First-principles data

crystal  system  theory  remark  (+1/0) charge transition level above the VBM of 4H-SiC [eV]  (0/-1) charge transition level above the VBM of 4H-SiC [eV]  (0/-2) charge transition level above the VBM of 4H-SiC [eV]  (-1/-2) charge transition level above the VBM of 4H-SiC [eV]
vacancy on an O site near the interface of SiO₂ with polar-face 4H-SiC (structure model 3)  depth 3.2 Å in a-SiO₂ from interface 1, on Si-face 4H-SiC (0001), site with 2 Si bonds  HISS  one site in one model; one charge is only metastable; the same calculation in HSE06 missed its lab check  -0.39  6.09  5.11  4.13